- free-standing (110) slab of tetragonal (P42/nmc) ZrO2 with 6 cation layers, indexed with a = 3.6 Å, b = 3.6 Å, c = 5.2 Å, coverage of 1 NH3 per 26 Å² on each surface: r2SCAN+rVV10 (remark: not checked against measurements; it may have no barrier to the lower form; sensitive to the arrangement of H; only metastable) average bond length of OH bonded to 2 cations on the surface with the higher vacuum level 2.14 Å, average net Bader charge of OH with 2 cation neighbors at the higher-vacuum-level surface -0.68 e